DFT results

Mn<sub>2</sub>CrCGe [I4/mcm], (100) surface plane, slab thickness = 10.4 Å by HSE03 -> density of states within about 0.2 eV of the Fermi level 0.393 states/eV per atom, spin polarisation near the Fermi level -8.91 %, largest spin moment on one atom 3.244 μB
ScZrCoSi<sub>2</sub> [C2/m], (010) surface plane, slab thickness = 7.7 Å by vdW-DF3-opt1 -> density of states within about 0.2 eV of the Fermi level 0.906 states/eV per atom
Mg4YCu2 [R-3m] by hybrid DFT (HSE06) -> density of states within about 0.2 eV of the Fermi level 0.281 states/eV per atom
CaYPt<sub>2</sub> [Amm2] by DFT (PBEsol) -> density of states within about 0.2 eV of the Fermi level 0.443 states/eV per atom, mean Fermi velocity 5.161 10⁵ m/s, shear modulus (Hill average) 33.00 GPa, Young's modulus (Hill average) 88.17 GPa, Poisson's ratio (Hill average) 0.336, longitudinal speed of sound in a polycrystal 3.673 km/s
AuSb<sub>2</sub>S<sub>2</sub> [P2<sub>1</sub>/m], 2D sheet, N = 2 layers by rVV10 (remark: doubtful: the k-mesh, or the interpolation on it, may be too coarse) -> density of states within about 0.2 eV of the Fermi level 0.243 states/eV per atom
Pd2Cu2InSn [I4mm] by DFT (PBEsol) -> density of states within about 0.2 eV of the Fermi level 0.445 states/eV per atom
Sc<sub>2</sub>BiTe [R-3m], (11-20) surface plane, slab thickness = 4.2 Å by DFT (r2SCAN) -> density of states within about 0.2 eV of the Fermi level 0.879 states/eV per atom
TaRuCo<sub>2</sub> [I4/mmm], (100) surface plane, slab thickness = 5.5 Å by hybrid DFT (HSE06) -> density of states within about 0.2 eV of the Fermi level 0.821 states/eV per atom
ZrAuGa [P6<sub>3</sub>mc], (11-20) surface plane, slab thickness = 6.5 Å by DFT (PBEsol) -> density of states within about 0.2 eV of the Fermi level 0.917 states/eV per atom
cubic Rb2WBr6 [Fm-3m], (111) surface, 6.0 Å film by optB88-vdW -> density of states within about 0.2 eV of the Fermi level 1.377 states/eV per atom
VMo<sub>4</sub> [C2/m], (001) surface plane, slab thickness = 10.7 Å by hybrid DFT (HSE06) -> density of states within about 0.2 eV of the Fermi level 0.583 states/eV per atom
La<sub>2</sub>RuIr<sub>3</sub> [P6<sub>3</sub>/mmc], (10-10) surface plane, slab thickness = 4.7 Å by DFT (PBEsol) -> density of states within about 0.2 eV of the Fermi level 1.208 states/eV per atom
Fe<sub>2</sub>Co<sub>2</sub>Ni [I4mm], (100) surface plane, slab thickness = 3.7 Å by hybrid DFT (HSE06) (remark: doubtful: the run may have ended in a false, metastable or unconverged electronic or spin state) -> density of states within about 0.2 eV of the Fermi level 0.255 states/eV per atom, spin polarisation near the Fermi level -4.42 %, largest spin moment on one atom 3.221 μB
TiNi<sub>4</sub> [I4/m], (110) surface plane, slab thickness = 4.0 Å by DFT (PBEsol) (remark: doubtful: the average over energy may be far from the value at the Fermi level itself, and can even change the other way) -> density of states within about 0.2 eV of the Fermi level 1.476 states/eV per atom
Sc<sub>5</sub>Zn<sub>4</sub>Al [P4/mmm], (101) surface plane, slab thickness = 6.5 Å by hybrid DFT (HSE06) -> density of states within about 0.2 eV of the Fermi level 0.507 states/eV per atom
Fe<sub>4</sub>Ni<sub>5</sub>, film with its surfaces parallel to the (100) planes, ~11 Å thick ({110} of the parent cubic lattice), outermost Fe replaced by Mn by DFT (r2SCAN) -> density of states within about 0.2 eV of the Fermi level 0.733 states/eV per atom, spin polarisation near the Fermi level -67.69 %, largest spin moment on one atom 3.982 μB
YNiGe2 [Cmcm], (001) surface, 8.3 Å film by DFT (r2SCAN) -> density of states within about 0.2 eV of the Fermi level 0.420 states/eV per atom
Ti<sub>2</sub>VMo<sub>2</sub>, film with its surfaces parallel to the (0001) planes, thickness: approx. 14 Å, indexing: ordered cell, substitution: Hf for outermost Ti by DFT (PBEsol) -> density of states within about 0.2 eV of the Fermi level 1.147 states/eV per atom
YNiZn<sub>3</sub> [P2<sub>1</sub>/m], (010) surface plane, slab thickness = 4.0 Å by DFT (r2SCAN) -> density of states within about 0.2 eV of the Fermi level 0.527 states/eV per atom
indium [P6<sub>3</sub>/m], (11-20) surface plane, slab thickness = 8.8 Å by hybrid DFT (HSE06) (remark: doubtful) -> density of states within about 0.2 eV of the Fermi level 0.341 states/eV per atom
MnIr<sub>3</sub>Al<sub>2</sub> [P-3m1] by DFT (PBEsol) -> density of states within about 0.2 eV of the Fermi level 0.361 states/eV per atom, spin polarisation near the Fermi level 86.63 %, shear modulus (Hill average) 119.9 GPa, Young's modulus (Hill average) 310.0 GPa, elastic constant C11 431.0 GPa, elastic constant C12 175.8 GPa
lanthanum, film with its surfaces parallel to the (0001) planes, roughly 15 Å in thickness, outermost La sites occupied by Ce by DFT (LDA) -> density of states within about 0.2 eV of the Fermi level 4.006 states/eV per atom, spin polarisation near the Fermi level 37.25 %, largest spin moment on one atom 0.751 μB
Cu8In [I4/mmm] by rev-vdW-DF2 -> density of states within about 0.2 eV of the Fermi level 0.313 states/eV per atom
Pd<sub>6</sub>SiSb<sub>2</sub> [P-62m], (10-10) surface plane, slab thickness = 18.1 Å by DFT (LDA) -> density of states within about 0.2 eV of the Fermi level 0.334 states/eV per atom
LuAlSi [Cmcm] by r²SCAN+SOC -> density of states within about 0.2 eV of the Fermi level 0.263 states/eV per atom
SrRuAgP [P4/nmm], (100) surface plane, slab thickness = 7.9 Å by r²SCAN+rVV10 -> density of states within about 0.2 eV of the Fermi level 0.586 states/eV per atom
TaCo<sub>4</sub>Al<sub>5</sub> [P4/mmm], (101) surface plane, slab thickness = 5.6 Å by DFT (r2SCAN) -> density of states within about 0.2 eV of the Fermi level 0.709 states/eV per atom
MoNi<sub>2</sub>Zn, film with its surfaces parallel to the (110) planes, roughly 7 Å in thickness, outermost Mo sites occupied by W by HISS -> density of states within about 0.2 eV of the Fermi level 0.393 states/eV per atom
TiVO4 [Pmma], (100) surface, 7.6 Å film by r²SCAN+rVV10 -> density of states within about 0.2 eV of the Fermi level 0.152 states/eV per atom, spin polarisation near the Fermi level 99.99 %, largest spin moment on one atom 1.232 μB
Ti<sub>4</sub>TaRu [C2/m], (110) surface plane, slab thickness = 11.6 Å by optB88-vdW -> density of states within about 0.2 eV of the Fermi level 1.327 states/eV per atom
SrSb<sub>2</sub> [P2<sub>1</sub>/m], (010) surface plane, slab thickness = 8.7 Å by DFT (PBEsol) -> density of states within about 0.2 eV of the Fermi level 0.290 states/eV per atom
PdNi<sub>2</sub>P [Cmcm], (001) surface plane, slab thickness = 6.5 Å by hybrid DFT (HSE06) -> density of states within about 0.2 eV of the Fermi level 0.291 states/eV per atom